First-principles data

Calculations on monoclinic LuScIn$_{4}$S$_{8}$ (lutetium scandium indium sulfide) in C2/m (-2% biaxial strain in the (010) plane) with SG4 yield an average DOS within approximately ±0.4 eV of the Fermi level of 0.385 states/eV per atom. With WC, we obtain for rhombohedral Sc$_{2}$InN (scandium indium nitride) in R$\bar{3}$m an average DOS within approximately ±0.2 eV of the Fermi level of 0.526 states/eV per atom and a Fermi velocity averaged over the Fermi surface of 4.508 10⁵ m/s. Calculations on zircon-type lutetium orthovanadate (at 6 GPa) with HSE06+BSE (remark: doubtful) yield an E$_{b}$^exc of the direct-exciton ground state of 0.932 eV and an index of refraction n at a wavelength of 589 nm accounting for electron-hole attraction of 2.217. Calculations on Nowotny–Juza lithium zinc arsenide (+2% uniaxial strain along [110], other dimensions held) with DFT (r2SCAN) yield a strain energy of 2.698 meV/atom and an applied uniaxial stress (σ > 0 for tension) of 2.526 GPa.